Within r²SCAN+U, tetragonal Mg₃₀NiNbO₃₂ (P4/mmm) is found to have a magnetization of 0.019 T.

hexagonal Ca₃Ag₅F₁₂ (P-62m) was studied in r²SCAN, where its magnetization equals 0.041 T and its spin polarization at the Fermi level equals -85 %.

Experiment gives Rh2MnSn (Fm-3m) a saturation moment per atom of 0.775 μB (L2_1). Heusler Rh₂MnSn was studied in r²SCAN, where its magnetization equals 0.96 T and its spin polarization at the Fermi level equals 64 %.

monoclinic CeHg₂In₃Cl₆ (C2/m) was studied in r²SCAN+U, where its magnetization equals 0.029 T.

Within r²SCAN+rVV10, triclinic C₂₂H₂₂CuN₈O₄ (P-1) is found to have a magnetization of 0.021 T.

Within r²SCAN, trigonal Ti₂N (dititanium nitride) (P-3m1) is found to have a magnetization of 0.14 T and a spin polarization at the Fermi level of -31 %.

Within r²SCAN+U, triclinic Na₅V₇O₁₄ (P1) is found to have a magnetization of 0.48 T.

tetragonal Zr₅ZnAl₄ (P4/mmm) was studied in r²SCAN, where its magnetization equals 0.028 T and its spin polarization at the Fermi level equals 2 %.

monoclinic Ag₃MnPd₃O₈ (C2/m) was studied in r²SCAN, where its magnetization equals 0.23 T.

Within r²SCAN+U, triclinic Cu₂CoTi₃(PO₄)₆ (P1) is found to have a magnetization of 0.13 T and a spin polarization at the Fermi level of -100 %.

trigonal RbBiNiCl₆ (P312) was studied in r²SCAN+U+rVV10, where its magnetization equals 0.085 T.

Within r²SCAN+U, triclinic La₅FeRe₃O₁₆ (P-1) is found to have a magnetization of 0.072 T.

tetragonal Sc₄MgCu (P4/mmm) was studied in r²SCAN, where its magnetization equals 0.22 T and its spin polarization at the Fermi level equals -8 %.

Within r²SCAN, Na4(O2)F5 (C2/m) is found to have a magnetization of 0.087 T.

Within r²SCAN, hexagonal Mn₆Si₂B (P-62m) is found to have a magnetization of 1.91 T and a spin polarization at the Fermi level of 0.0 %.

Within r²SCAN+rVV10, monoclinic K₅O₂Cl₂ (C2/m) is found to have a magnetization of 0.049 T and a spin polarization at the Fermi level of -100 %.